When the point defect Li_Ag in AgAsO3 (R-3) (site fraction 1/8) is calculated with HSE06 (remark: doubtful: it includes the strain energy of another functional's geometry), the substitution energy is -3.5 eV. When the point defect Ge_Ni in CuAl2-type NiTa2 (site fraction 1/8) is calculated with HSE06, the substitution energy is -0.9 eV. We ran HSE06 on Ga substituting for Al in RuAl2 (Fddd) (1 in 32) and found that its substitution energy is 0.4 eV. We ran HSE06 on the point defect Hf_Zr in Rh3Zn2Zr (P-3m1) (site fraction 1/6) (remark: doubtful: it includes the strain energy of another functional's geometry) and found that its substitution energy is -0.2 eV. We ran PBEsol on W substituting for Ta in MgTaRh2 (P4/mmm) (1 in 8) and found that its substitution energy is 0.5 eV. We ran PET-OMAD-S (machine-learned potential) on the point defect I_S (site 3 of 3) in S7SeSn3Ti (R3m) (site fraction 1/14) and found that its substitution energy is -0.2 eV. When the point defect Li_V (7-fold site) in S4V5 (I4/m) (site fraction 1/15) is calculated with r2SCAN+SOC (remark: doubtful: it includes the strain energy of another functional's geometry), the substitution energy is -0.1 eV. We ran BEEF-vdW on the point defect Bi_Fe in iron diindium tetraselenide (I-4) (site fraction 1/5) (remark: doubtful: it includes the strain energy of another functional's geometry) and found that its substitution energy is 0.2 eV. We ran HSE06 on the point defect Hf_Ta in Nb2RuTa2 (I4/mmm) (site fraction 1/10) and found that its substitution energy is -0.1 eV. We ran LDA on the point defect S_Te (site 2 of 7) in ordered Sn0.375Ge0.625Se0.125Te0.875 (P1) (site fraction 1/14) and found that its substitution energy is -0.3 eV. We ran SCAN on the point defect Sc_Mg in F6MgNaRb2 (Fm-3m) (site fraction 1/4) (remark: doubtful: it includes the strain energy of another functional's geometry) and found that its substitution energy is -6.4 eV. When the point defect Ag_Au in AuNiY (P21/c) (site fraction 1/8) is calculated with PBEsol, the substitution energy is 0.8 eV. We ran r2SCAN+SOC on the point defect Zr_Ti in C2Nb2Ti (C2/c) (site fraction 1/6) and found that its substitution energy is 0.3 eV. When Mo substituting for V (13-fold site) in V2P (Pnma) (1 in 16) is calculated with r2SCAN+SOC (remark: doubtful: it includes the strain energy of another functional's geometry), the substitution energy is 0.7 eV. We ran PBEsol on Mn substituting for Ta (6-fold site) in Zr2Ta4C5Si (Pm) (1 in 8) and found that its substitution energy is 3.1 eV. When the point defect P_Te (next to 4 Hg) in Hg2Te3Zn (I-4m2) (site fraction 1/15) is calculated with r2SCAN, the substitution energy is 1.1 eV. We ran mBEEF on Bi substituting for Sb (site 4 of 7) in In5Al3PSb7 (Pm) (1 in 14) (remark: doubtful: it includes the strain energy of another functional's geometry) and found that its substitution energy is 0.5 eV. We ran optPBE-vdW on Ag substituting for Cu in Y2Rh3Cu (R-3m) (1 in 4) (remark: doubtful: it includes the strain energy of another functional's geometry) and found that its substitution energy is 0.6 eV. We ran AM05 on the point defect Ag_Cu in delafossite copper aluminum dioxide (R-3m) (site fraction 1/16) (remark: doubtful: it includes the strain energy of another functional's geometry) and found that its substitution energy is 0.5 eV. When Cl substituting for O in Y2BiO2 (I4/mmm) (1 in 10) is calculated with SevenNet-0 (machine-learned potential), the substitution energy is 3.7 eV. We ran MACE-MPA-0 (machine-learned potential) on the point defect Cd_Zn in CMn3Zn (Pm-3m) (site fraction 1/7) and found that its substitution energy is 0.7 eV. We ran r2SCAN on Zn substituting for Al (site 2 of 3) in Ba7Al10 (R-3m) (1 in 20) and found that its substitution energy is 0.2 eV. When the point defect Cd_La in lanthanum(III) tungstate (C2/c) (site fraction 1/4) is calculated with vdW-DF2 (remark: doubtful: it includes the strain energy of another functional's geometry), the substitution energy is 9.2 eV. We ran SevenNet-l3i5 (machine-learned potential) on the point defect Nb_Sn in Ge3Si2Sn (P21) (site fraction 1/4) and found that its substitution energy is 2.4 eV.